1. PtCuPd4Fe2 in Cmmm, under an applied pressure of 4 GPa: MACE-MPA-0 (machine-learned potential) lowest Γ-point phonon frequency excluding acoustic modes (imaginary reported as negative) 49.39 cm^-1